Calculated properties

[r2SCAN] Cr8Mn3ZnS16 [R3m, No. 160]: EFG tensor eigenvalue Vzz for Zn = 0.026 ×10²¹ V/m², Zn-site field-gradient asymmetry parameter = 0.00, size of the Zn NMR quadrupolar coupling CQ = 0.076 MHz, frequency of the uppermost Zn NQR line = 0.023 MHz
[r2SCAN] Al2CuPt4Mg [R-3m, No. 166]: EFG tensor eigenvalue Vzz for Mg = 0.10 ×10²¹ V/m², Mg-site field-gradient asymmetry parameter = 0.00, size of the Mg NMR quadrupolar coupling CQ = 0.471 MHz, frequency of the uppermost Mg NQR line = 0.141 MHz, EFG tensor eigenvalue Vzz for Cu = -0.06 ×10²¹ V/m², Cu-site field-gradient asymmetry parameter = 0.00